Calculated properties

grattarolaite (Fe3O7P) was studied in r2SCAN, where its density equals 4.07 g/cm³, its energy above competing phases equals 5 meV/atom and its cohesive energy equals 5.30 eV/atom. Experimentally, Fe3O7P (R3m) has a density of 4.06 g/cm³ (single crystal, 298 K, X-ray diffraction).

orthorhombic PtSc4Te (space group Pnma) was studied in r2SCAN, where its density equals 6.36 g/cm³, its energy above competing phases equals 10 meV/atom, its cohesive energy equals 4.99 eV/atom and its states at Fermi level equals 0.74 per eV per atom.

The (110) surface of Ba4Sb2O (space group I4mm) was studied in r2SCAN, where its surface energy equals 0.48 J/m2.

The (111) surface of Fe3NiSi (space group P213) was studied in r2SCAN, where its surface energy equals 2.23 J/m2.

Within r2SCAN, tetragonal Ru2YZr (001) (space group P4/mmm) is found to have a surface energy of 2.07 J/m2.

Within r2SCAN, theta-Al2Cu (101) (space group I4/mcm) is found to have a work function of 4.62 eV.

β-B2O3 (space group Cmc21) was studied in r2SCAN, where its electronic permittivity by r2SCAN equals 2.89.

Within HSE06, Ag3AsSe4 (space group Pmn21) is found to have a calculated least direct gap of 0.97 eV and a calculated band gap with spin-orbit coupling of 0.92 eV.